When NbAm$_{2}$ScO$_{6}$ [P2$_{1}$/c] is calculated with r2SCAN meta-GGA, the energy separation to the next valence band of the same spin is 0.00 eV.

We ran r²SCAN+rVV10 on AuPtBa$_{2}$As$_{2}$ [P$\bar{6}$m2] and found that its enthalpy of formation is -1.10 eV per atom.